Computed values

triclinic AgCaF₅ (P1̄) by r2SCAN shifted to the HSE06 gap => refractive index at 589 nm (at 45° from a) 1.51, refractive index at 589 nm (at 41° from c) 1.80, refractive index at 589 nm (at 41° from b) 1.95
monoclinic CoLa₂Sn₂ (C2/m), Sn-119 Moessbauer spectrometry by r2SCAN meta-GGA => mean isomer shift against CaSnO3 or SnO2 1.88 mm/s
orthorhombic SnSr (Pnma) by r2SCAN meta-GGA => plasma frequency 2.06 eV, rms Fermi velocity 4.36 ×10⁵ m/s, resistivity times mean free path 55.7 ×10⁻¹⁶ Ω m², lowest plasma frequency 1.53 eV, highest plasma frequency 2.31 eV, resistivity times mean free path along best axis 45.1 ×10⁻¹⁶ Ω m²
monoclinic As₂SSe₃Sn₆ (C2/m) by r2SCAN+rVV10 => energy of formation -0.29 eV/atom
monoclinic Ac₂CeCoO₆ (P2₁/c) by HSE06 hybrid DFT => sizes of the largest moments within atomic spheres (Co) 2.65 μB
trigonal NaO₆OsTe (P312) by r2SCAN meta-GGA => hole mass (in the ab plane) 2.5 m_e
monoclinic C₁₃H₁₄Br₂Ti (C2/c) by r2SCAN+rVV10 => energy of formation -0.19 eV/atom
MnNiPd2 (P4/mmm) by r2SCAN meta-GGA (remark: metallic, and in good metals electrons carry most of the heat) => bulk over shear modulus 2.28, longitudinal sound speed 5.17 km/s, transverse sound speed 2.72 km/s, mean sound speed 3.04 km/s, Debye temperature 378 K, minimum lattice thermal conductivity 1.0 W/(m K)